DFT results

| formula | space group | system | functional | bulk modulus [GPa] |
|---|---|---|---|---|
| MgPt₅Sn | P4/mmm | - | rVV10 | 155 |
| Sr₂MgH₆ | P-3m1 | - | SevenNet-0 (machine-learned potential) | 40 |
| CdGa₂O₄ spinel | - | under 4 GPa pressure | HSE06 | 196 |
| PtZn₂Ge | P6₃/mmc | - | MACE-MPA-0 (machine-learned potential) | 117 |
| Ti₃Mo₅ | P4/mmm | - | EAM (force field) | 195 |
| ZrPdCuIn | F-43m | fixed TiPdCuIn cell | r2SCAN | 206 |
| Nb₃Mn₅Co₃Ga | P3m1 | - | PBEsol | 256 |
| Ta₆PtAl | Pm-3 | fixed V₆PtAl cell | MACE-MPA-0 (machine-learned potential) | 454 |
| SrSi4O9 | C2 | - | r2SCAN | 158 |
| TiMo₈ | I4/mmm | - | PET-OMat-S (machine-learned potential) | 233 |
| ZrRuIr₂ | P4/mmm | - | MACE-MPA-0 (machine-learned potential) | 248 |
| Sr₃Mg₂Ag₂Sb₄ | P-3m1 | - | PBEsol | 45 |
| CH₄N₂Se | P4/nmm | - | r²SCAN+D3(BJ) | 22 |
| CsKHgPb | Ama2 | - | PBEsol | 12 |
| Ir₂AgRh₃Ni₂Al₈ | Amm2 | - | MACE-MPA-0 (machine-learned potential) | 183 |
| IrBO₃ | R-3c | - | PBEsol | 249 |